We ran HSE06 on Cu2ReCl6 (space group Pnn2) and found that its calculated E<sub>g</sub> is 2.4 eV.